First-principles data

Formula  Space group  System  Functional  Near-Fermi-level density of states (DOS, window half-width ≈ 0.4 eV) [states/eV per atom]
YbZn11  I41/amd, tetragonal  -  r2SCAN+D4  0.915
ZrGaSe  P4/nmm, tetragonal  point defect Ga_Zr×, 24-atom simulation cell  HSE06  0.343
LaRh3  C2/m, monoclinic  point defect Ir_Rh (site 3 of 3), on 1 of 27 sublattice sites  HSE12s  0.651
Sr3Ca4  I4/mmm, tetragonal  point defect V_Ca× (next to 8 Ca and 6 Sr), 35-atom simulation cell  HSE06  1.074